Simulation summary

Formula & System & Theory & Remark & ¹⁷O NMR quadrupolar coupling parameter C_Q [MHz] \\
\hline
amorphous oxide of In and Zn in the atomic ratio 1:3 & O atom (bonded to 5 Zn; to 4 Zn without the defect; 2.53 Å from the defect) at an O vacancy with one H 2.2 Å away (charge -1; as H on metal; the missing O was bonded to 1 In and 3 Zn; the metals nearest to the vacant site are Zn at 1.6 Å, In at 1.9 Å, Zn at 2.1 Å, Zn at 2.2 Å and Zn at 3.2 Å) & LAK on r2SCAN geometries & such values missed their lab check; a learned potential made the glass; the structure isn't a minimum in HSE06; it may ionize in a larger cell; metals trap two of the electrons, and in HSE06 such forms are almost never as stable as charge +1 & 1.51 \\